DFT results

Compound	Space group	Case	Theory	Remark	Energy of the overall reaction per atom removed [eV]
La₂O₃(s)	P-3m1	etch reaction 1/2 La2O3(s) + 3 HCl(g) + 2 NH3(g) → LaCl3(NH3)2(g) + 1.5 H2O(g)	HSE06-D3(BJ)//r²SCAN+rVV10	only r2SCAN+rVV10 has a lab check's verdict	-1.70
ZrF₄(1̄11) in the β phase	-	reaction Zr* + 4 F* + 4 SiBr4(g) → Zr vacancy + ZrBr4(g) + 4 SiFBr3(g) at a top Zr atom (originally bonded to 6 F), 1.80 nm² surface cell	rev-vdW-DF2//r²SCAN+rVV10	r2SCAN+rVV10 missed its lab check on which materials etch	0.95
CdF₂ (111)	-	reaction Cd* + 2 F* + 2 HBr(g) → Cd vacancy + CdBr2(g) + 2 HF(g) at a top Cd atom (originally bonded to 7 F), 1.50 nm² surface cell	rev-vdW-DF2//r²SCAN+rVV10	r2SCAN+rVV10 missed its lab check on which materials etch	1.76
GaF₃ (011̄2) facet at its site of sixfold coordination	-	reaction Ga* + 3 F* + 3 H(Me2amd)(g) → Ga vacancy + Ga(Me2amd)3(g) + 3 HF(g) (Me2amd = N,N'-dimethylacetamidinate) at a top Ga atom (originally bonded to 6 F), 2.01 nm² surface cell	rev-vdW-DF2//r²SCAN+rVV10	r2SCAN+rVV10 missed its lab check on which materials etch	3.73
m-HfO₂(1̄11) chlorinated to 9.2 Cl per nm²	-	reaction Hf* + 4 Cl* + NH3(g) → Hf vacancy + HfCl3(NH2)(g) + HCl(g) at a top Hf atom (originally bonded to 4 O and 3 Cl), 1.31 nm² surface cell	r²SCAN+rVV10	this method missed its lab check on which materials etch; includes the strain of a crowded layer; may include a rearrangement of the surface	2.43
CuI(s)	F-43m	etch reaction CuI(s) + 2 pyridine(g) → CuI(py)2(g) (py = pyridine)	RPBE//r²SCAN+rVV10	only r2SCAN+rVV10 has a lab check's verdict	-0.27
ZnF₂ (110)	-	reaction Zn* + 2 F* + iPrOH(g) → Zn vacancy + ZnF(OiPr)(g) + HF(g) at a top Zn atom (originally bonded to 5 F), 1.65 nm² surface cell	ωB97M-V//r²SCAN+rVV10	r2SCAN+rVV10 missed its lab check on which materials etch	4.17
CuCl (110)	-	reaction Cu* + Cl* + 2 SMe2(g) → Cu vacancy + CuCl(SMe2)2(g) at a top Cu atom (originally bonded to 3 Cl), 1.60 nm² surface cell	r²SCAN+rVV10	not checked against measurements; the whole slab distorted, so it may not be the real surface	0.24
α-AlF3(01-12) with one added AlF3 unit	-	reaction Al* + 3 F* + CH3CN(g) → AlF3(CH3CN)(g) at the added Al atom (originally bonded to 5 F), 1.92 nm² cell	HSE06-D3(BJ)//r²SCAN+rVV10	not checked against measurements	1.76
bare bixbyite-type Sc₂O₃(111)	-	reaction Sc* + 3 CH3COOH(g) → Sc vacancy holding 3 H + Sc(CH3COO)3(g) at a top Sc atom (originally bonded to 5 O), 1.67 nm² surface cell	rev-vdW-DF2//r²SCAN+rVV10	r2SCAN+rVV10 missed its lab check on which materials etch	-0.65
LaCl₃(s)	P63/m	etch reaction LaCl3(s) + 2 HI(g) → LaClI2(g) + 2 HCl(g)	HSE06-D3(BJ)//r²SCAN+rVV10	only r2SCAN+rVV10 has a lab check's verdict	3.62
MnCl₂ (101̄4)	-	reaction Mn* + 2 Cl* + 2 Hacnac(g) → Mn vacancy + Mn(acnac)2(g) + 2 HCl(g) (acnac = 4-iminopent-2-en-2-olate) at a top Mn atom (originally bonded to 5 Cl), 1.58 nm² surface cell	HSE06-D3(BJ)//r²SCAN+rVV10	r2SCAN+rVV10 missed its lab check on which materials etch; a structure isn't fully relaxed; another spin state is close in energy	3.83